Computed values

GaAl$_4$Se$_8$ (F-43m, No. 216) was studied in r²SCAN+rVV10, where its atomic volume equals 21.6 Å3/atom.